Au6AgIn3 in P21/m, (100) surface, 8.2 Å film
functional: DFT-PBEsol
mean density of states in a window of roughly ±0.2 eV centred on E_F: 0.291 states/eV per atom

Sr₃Pd₂Sn₃ intermetallic in C2/m, (010)-oriented surface, film thickness 4.7 Å
functional: DFT (r2SCAN)
remark: doubtful
mean density of states in a window of roughly ±0.2 eV centred on E_F: 0.382 states/eV per atom

CaPtSi (calcium platinum silicide) in Pnma, (010)-oriented surface, film thickness 4.3 Å
functional: DFT-PBEsol
mean density of states in a window of roughly ±0.2 eV centred on E_F: 0.601 states/eV per atom

Sc₂Pd₂Ge₃ (scandium palladium germanide) in Cmcm, (110)-oriented surface, film thickness 7.8 Å
functional: DFT (r2SCAN)
mean density of states in a window of roughly ±0.2 eV centred on E_F: 0.562 states/eV per atom

Ba₂SrSn₂Sb₄ (barium strontium tin antimonide) in C2/m
functional: DFT (r2SCAN)
mean density of states in a window of roughly ±0.2 eV centred on E_F: 0.242 states/eV per atom

Y5Ru4Ga in P4/mmm, (101) surface, 13.3 Å film
functional: GAM
remark: doubtful
mean density of states in a window of roughly ±0.2 eV centred on E_F: 0.750 states/eV per atom

Fe3Ni in R-3m, (0001) surface, 5.7 Å film
functional: DFT-PBEsol
mean density of states in a window of roughly ±0.2 eV centred on E_F: 1.011 states/eV per atom
DOS spin polarization near E_F: -52.15 %
largest atomic spin magnetic moment: 2.936 Bohr magnetons

Sc₆Ru₅Co intermetallic in Immm, (001)-oriented surface, film thickness 20.0 Å
functional: HISS
mean density of states in a window of roughly ±0.2 eV centred on E_F: 0.475 states/eV per atom

La₃AuAg₃ intermetallic in Imm2
functional: DFT (r2SCAN)
mean density of states in a window of roughly ±0.2 eV centred on E_F: 0.859 states/eV per atom

CaZnGa3, (100) film, about 8 Å thick
functional: DFT-PBEsol
remark: doubtful
mean density of states in a window of roughly ±0.2 eV centred on E_F: 0.467 states/eV per atom

Sc₄In₂O (scandium indium oxide) in I4/mmm
functional: DFT-PBEsol
mean density of states in a window of roughly ±0.2 eV centred on E_F: 0.542 states/eV per atom
modulus of rigidity (Hill average): 34.64 GPa
Young's modulus (Voigt–Reuss–Hill average): 91.37 GPa
c11: 163.8 GPa
c12: 57.20 GPa
c13: 42.21 GPa

Ba₂Ag₆As₅ (barium silver arsenide) in I4/mmm, (101)-oriented surface, film thickness 8.9 Å
functional: BEEF-vdW
mean density of states in a window of roughly ±0.2 eV centred on E_F: 0.354 states/eV per atom

Ni₂AgCuIn₂ intermetallic in P3m1
functional: DFT (r2SCAN)
mean density of states in a window of roughly ±0.2 eV centred on E_F: 0.464 states/eV per atom

BaMgAg intermetallic in I4/mmm
functional: DFT (LDA)
mean density of states in a window of roughly ±0.2 eV centred on E_F: 0.747 states/eV per atom

IrPdCuGa intermetallic in F4̄3m, (110)-oriented surface, film thickness 6.3 Å
functional: BEEF-vdW
mean density of states in a window of roughly ±0.2 eV centred on E_F: 0.787 states/eV per atom

LaCuIn intermetallic in P6̄2m, (101̄0)-oriented surface, film thickness 12.9 Å
functional: hybrid DFT (HSE06)
mean density of states in a window of roughly ±0.2 eV centred on E_F: 0.628 states/eV per atom

CaZnPb intermetallic in P6₃mc
functional: DFT (LDA)
mean density of states in a window of roughly ±0.2 eV centred on E_F: 0.148 states/eV per atom

CuAl₄ intermetallic in I4/mmm, (110)-oriented surface, film thickness 6.0 Å
functional: DFT (r2SCAN)
remark: doubtful
mean density of states in a window of roughly ±0.2 eV centred on E_F: 0.420 states/eV per atom

Nb2CrRu in P4/mmm, (110) surface, 4.4 Å film
functional: DFT (r2SCAN)
mean density of states in a window of roughly ±0.2 eV centred on E_F: 0.904 states/eV per atom
DOS spin polarization near E_F: -29.87 %
largest atomic spin magnetic moment: 2.669 Bohr magnetons

Ni3Sn-type La3Al in P63/mmc, (0001) surface, 5.4 Å film
functional: DFT (LDA)
mean density of states in a window of roughly ±0.2 eV centred on E_F: 1.359 states/eV per atom

Zr4Co in Ibam, (010) surface, 6.3 Å film
functional: hybrid DFT (HSE06)
mean density of states in a window of roughly ±0.2 eV centred on E_F: 1.073 states/eV per atom

ScNi intermetallic in Pm3̄m, (110)-oriented surface, film thickness 8.8 Å
functional: DFT (LDA)
mean density of states in a window of roughly ±0.2 eV centred on E_F: 0.619 states/eV per atom

Zn₂ZrGe₂ (zinc zirconium germanide) in Cmcm, (100)-oriented surface, film thickness 7.6 Å
functional: r2SCAN+D3(BJ)-ATM
mean density of states in a window of roughly ±0.2 eV centred on E_F: 0.406 states/eV per atom

MoPt₅ intermetallic in Cmmm, (010)-oriented surface, film thickness 5.9 Å
functional: mBEEF
mean density of states in a window of roughly ±0.2 eV centred on E_F: 1.366 states/eV per atom

SrRhBi intermetallic in P2₁/m, (100)-oriented surface, film thickness 10.9 Å
functional: r2SCAN+SOC
mean density of states in a window of roughly ±0.2 eV centred on E_F: 0.447 states/eV per atom

MgPtIn intermetallic in I4mm, (100)-oriented surface, film thickness 5.2 Å
functional: rev-vdW-DF2
mean density of states in a window of roughly ±0.2 eV centred on E_F: 0.406 states/eV per atom

Co2CuAl3 in P4/mmm, (101) surface, 8.1 Å film
functional: DFT (r2SCAN)
remark: doubtful: the cells may be in different spin or electronic states, so their differences needn't come from the stated change
mean density of states in a window of roughly ±0.2 eV centred on E_F: 0.325 states/eV per atom

WMo₂O₆ (tungsten molybdenum oxide) in P4₂/mnm, (100)-oriented surface, film thickness 9.8 Å
functional: GAM
mean density of states in a window of roughly ±0.2 eV centred on E_F: 0.380 states/eV per atom

La5Ir2Zn5 in C2/m, (100) surface, 5.7 Å film
functional: hybrid DFT (HSE06)
mean density of states in a window of roughly ±0.2 eV centred on E_F: 0.513 states/eV per atom

Ti₂As (titanium arsenide) in Pnma, (001)-oriented surface, film thickness 16.3 Å
functional: DFT (r2SCAN)
mean density of states in a window of roughly ±0.2 eV centred on E_F: 0.852 states/eV per atom

Ta₄VGe₃ (tantalum vanadium germanide) in I4/mcm, (101)-oriented surface, film thickness 11.1 Å
functional: hybrid DFT (HSE06)
mean density of states in a window of roughly ±0.2 eV centred on E_F: 0.338 states/eV per atom

TiCoGe, (10-10) film, about 10 Å thick (on the ordered crystal's own axes), with Mo for the outermost Co
functional: DFT (r2SCAN)
mean density of states in a window of roughly ±0.2 eV centred on E_F: 0.709 states/eV per atom